Calculated properties

Formula; Space group; Case; Functional; Remark; Result
LiYSSe; R3m; -; DFT-PBEsol; without LO-TO splitting; maximum zone-center phonon frequency (no LO-TO splitting) 293 cm-1
LaO2; C2/m; -; DFT-PBEsol; -; computed Eg 3.37 eV
RbCrF6; R-3; -2.4% biaxial strain in the (0001) plane; HSEsol; -; average volume per atom 14.9 Å3/atom
ordered ZnSe0.25S0.5Te0.25; No. 8; -; r2SCAN+SOC; doubtful: it includes the strain energy of another functional's geometry; formation energy -0.79 eV per atom
BaAg2Ge3 (barium silver germanide); No. 191; -; DFT (LDA); doubtful; average DOS within approximately ±0.2 eV of the Fermi level 0.424 states/eV per atom
NbVN2; Pmm2; 1 + 1 superlattice; DFT-HSE06; -; formation energy -1.23 eV per atom
CuZn2WAs4 (copper zinc tungsten arsenide); No. 121; -; DFT-HSE06; -; lowest zone-centre optic mode frequency (negative when imaginary) 47.23 cm-1
LaZnSbN; No. 160; at the lattice parameters of LaZnAsN; HSEsol+SOC; -; computed Eg 0.00 eV
Y2Rh; Fm-3m; -; vdW-DF-C09; -; "average DOS within approximately ±0.2 eV of the Fermi level 0.964 states/eV per atom; average electron speed at the Fermi level 4.285 10⁵ m/s"
In2NAs; P-4m2; -; DFT-PBEsol; -; "crystal density 6.300 g/cm3; ⟨dNN⟩ 2.357 Å; a-axis length 3.965 Å; cell parameter along the c axis 10.68 Å; average N-site bond length (4 nearest neighbors) 2.232 Å"
WNi2 intermetallic; No. 71; -; DFT-PBEsol; -; "average DOS within approximately ±0.2 eV of the Fermi level 0.606 states/eV per atom; average electron speed at the Fermi level 4.129 10⁵ m/s; G_Hill 115.3 GPa; Hill-averaged Young's modulus 304.2 GPa; directionally averaged bare plasma frequency 5.219 eV; ⟨ρλ⟩ (orientational average) 8.994 10⁻¹⁶ Ω m²"
Nb4Pt; C2/m; -; DFT-HSE06; -; average DOS within approximately ±0.4 eV of the Fermi level 0.652 states/eV per atom